Simulation summary

When the ZrNbRe2(110) surface (space group Fm-3m) is calculated with r2SCAN meta-GGA, the surface energy is 2.9 J/m2.
When LiCa$_2$AuP$_2$ (space group P$\bar{6}$m2) is calculated with HSE06 hybrid DFT, the theoretical band gap is 0.4 eV.
When ordered Sr$_{0.2}$Ca$_{0.8}$O (space group R$\bar{3}$m) is calculated with r2SCAN meta-GGA, the density is 3.77 g/cm³, the energy above competing phases is 18 meV/atom and the cohesive energy is 5.59 eV/atom.
When MnV$_3$O(OH)$_{10}$·H$_2$O (space group Pc) is calculated with r2SCAN+U+rVV10, the formation energy is -1.6 eV/atom.
We ran r2SCAN meta-GGA on Mn$_7$Ge$_3$ (space group I4/mmm) and found that its volume is 14 Å³/atom.
We ran DD-r2SCANH on K$_2$NiCl$_6$ (space group Fm$\bar{3}$m) and found that its excess of the least direct gap over the band gap by DD-r2SCANH is 0.03 eV.
We ran r2SCAN meta-GGA on La$_{10}$Co$_2$Si$_5$ (space group I422) and found that its density is 5.87 g/cm³, its energy above competing phases is 63 meV/atom, its cohesive energy is 4.72 eV/atom and its states at Fermi level is 0.55 per eV per atom.
When Rb2TlLu2F9 (space group P-3m1) is calculated with HSE06 hybrid DFT, the theoretical band gap is 6.6 eV.
When CsTl$_4$I$_5$ (space group Cmcm) is calculated with DFT (PBE), the formation energy is -0.8 eV/atom.
When Ba2ZnBi2 (space group Ibam) is calculated with r2SCAN+rVV10, the bulk modulus is 33 GPa.
When Li$_5$AgBi$_2$ (space group I$\bar{4}$2d) is calculated with DFT (PBE), the formation energy is -0.5 eV/atom.
We ran r2SCAN+rVV10 on AcZn$_2$GeSi (space group P4/nmm) and found that its density is 7.56 g/cm³, its energy above competing phases is 34 meV/atom, its cohesive energy is 3.67 eV/atom and its states at Fermi level is 0.36 per eV per atom.